When CrGeO3 (Pmma) (in the ferromagnetic phase) is calculated with HSE (remark: doubtful), the calculated band gap is 0.49 eV.

We ran N12 on Co6CuAu (P2/m) and found that its calculated band gap is 0.00 eV.

When NiCu3Al3 (R3m) is calculated with LDA, the calculated band gap is 0.00 eV.

We ran GGA-PBEsol on Sc4AlInSi4 (P4/m) ([110]–[001] shear strain: +2.25%) and found that its calculated band gap is 0.00 eV.

When CsPtF6 (R-3m) ([1-100] axis strained by -3%, remaining dimensions unchanged) is calculated with GGA-PBEsol, the calculated band gap is 0.00 eV.

We ran GLLB-SC on ScGa2AlN4 (Pm) ([100]–[010] shear strain: +6.75%) and found that its calculated band gap is 4.22 eV.

We ran HSE03 on an atomically thin sheet of Ge2SSe3 and found that its calculated band gap is 0.42 eV.

When SrLa2Cu3Ag3 (P-62m) (+1.6% uniaxial deformation along [11-20]) is calculated with LDA, the calculated band gap is 0.00 eV.

When Sr4MgZn3 (I41/amd) is calculated with GGA-PBEsol, the calculated band gap is 0.00 eV.

We ran HSE on CaMoO3 (I4/mcm) (on the lattice of SrMoO3) and found that its calculated band gap is 0.00 eV.

We ran r²SCAN on Hf4ZnGaN2 (P-6m2) and found that its calculated band gap is 0.00 eV.

When Ti3Pt4Bi4 (I-42m) ((100) biaxial strain, ε = -2%) is calculated with GW (G0W0@HSE06), the calculated band gap is 0.69 eV.

When Tl3WO3F3 (R3) (at 8 GPa) is calculated with AM05, the calculated band gap is 2.69 eV.

We ran MN12-SX on Al2NP (Pmma) and found that its calculated band gap is 1.34 eV.

When SnGe5Se5Te (P2/m) (at a pressure of 2 GPa) is calculated with GGA-PBEsol, the calculated band gap is 0.00 eV.

We ran HISS on La2Zn2Cu (C2/m) and found that its calculated band gap is 0.00 eV.

We ran GGA-PBEsol on MgC2 (P42/mnm) (-1.5% biaxial strain in the (100) plane) and found that its calculated band gap is 2.26 eV.

When Ca2B2SiO7 (P-421m) is calculated with HSE, the calculated band gap is 7.70 eV.

When OsTlBr6 (R-3m) is calculated with evGW@r2SCAN, the calculated band gap is 1.98 eV.

When BaLaTi2S5 (P4/mmm) is calculated with HSEsol, the calculated band gap is 0.00 eV.

When Lu3NiGa2In3 (P-62m) (on the lattice of Lu3NiGa2Al3) is calculated with r²SCAN, the calculated band gap is 0.00 eV.

When MgZn2InGaO6 (Pm) ((001) biaxial strain, ε = +1.5%) is calculated with PBE0@PBE, the calculated band gap is 3.38 eV.

We ran HSE on VPd2 (Immm) (+2% biaxial strain in the (010) plane, other dimensions held) and found that its calculated band gap is 0.00 eV.

When Ta2MoOs (Fm-3m) (+3% biaxial strain in the (111) plane) is calculated with HSE, the calculated band gap is 0.00 eV.